formula & case & method & remark & result \\
\hline
SiSiSi/Mo(110) & - & r2SCAN+rVV10//rev-vdW-DF2 & the same calculation in rev-vdW-DF2 missed its lab check & formation energy relative to SiH$_{4}$(g) and H$_{2}$(g) -3.47 eV \\
CH$_{3}$C(C)CH$_{2}$/Ru(10$\bar{1}$5) & - & RPBE//rev-vdW-DF2 & the same calculation in rev-vdW-DF2 missed its lab check & formation energy relative to CH$_{4}$(g) and H$_{2}$(g) 3.76 eV \\
CHOH/Rh(211) & - & RPBE//rev-vdW-DF2 & the same calculation in rev-vdW-DF2 missed its lab check; some starts fell apart, so it may be short-lived & formation energy (gas-phase references: CH$_{4}$, H$_{2}$O, H$_{2}$) 1.40 eV \\
substitutional chlorine impurity (Cl_O) in low-density (5.24 g cm⁻³) amorphous InGaZnO$_{4}$ & O site originally coordinated by two Ga (1.81, 1.86 Å) and one Zn (2.00 Å), Fermi level at the CBM, referenced to ½Cl$_{2}$ and ½O$_{2}$ & r²SCAN & a learned potential made the glass; not checked against measurements; one site in one model; the ion has left its site, so it's more like an interstitial near a neutral vacancy & defect formation energy E^f[X^q] for q = -1 2.66 eV \\